DFT results

Formula & Space group & System & Functional & Remark & Result \\
\hline
SrBiAs & No. 63 & - & MACE-MPA-0 (machine-learned potential) & - & Hill-averaged shear modulus G$_H$ 15.89 GPa; Hill Young's modulus E$_H$ 41.20 GPa; polycrystalline Poisson's ratio ν (Hill average) 0.297; aggregate compressional wave velocity V$_P$ 2.873 km s⁻¹; transverse acoustic velocity v$_T$ in polycrystalline form 1.545 km s⁻¹; Debye temperature from elastic wave velocities 163.7 K \\
Pd8AuIn2 & C2/m & (001) surface, 12.1 Å film & r²SCAN & - & surface energy γ 1.50 J/m² \\
CrCoPt$_2$ & No. 123 & - & PBEsol+SOC & doubtful & density of states N(E) averaged over approximately E$_F$ ± 0.4 eV 1.090 states/eV per atom; largest local magnetic moment (spin contribution) 2.538 μ_B; highest atom-resolved orbital moment m$_L$ in absolute value 0.082 μ_B \\
CsSnSb & No. 156 & Se on the Sb site (SeSb), substituted fraction x = 1/9 & GGA-PBEsol & doubtful & total magnetization of the cell 0.153 μ_B; largest local magnetic moment (spin contribution) 0.009 μ_B \\